DFT results

[HISS] Al6N2P3As in Cm, #8, O_{N} (site 1 of 2), 1 in 6: calculated electronic gap between occupied and empty levels = 0.872 eV, net spin magnetic moment per cell = 1 μ_B, max. atomic spin moment ms = 0.106 μ_B
[r2SCAN] Ta3Si5Ge in C2, #5: bulk modulus B = 190 GPa